{"formula": "Σ7(321)[-111] symmetric tilt GB of CsCl-type NiAl with Ni replacing Al", "case": "1.09 solute atoms per nm²", "xc": "DFT-PBEsol", "remark": "not checked against measurements", "ΔE_seg, most stable site, referenced to the like site in bulk NiAl (negative for binding) [eV]": -0.50}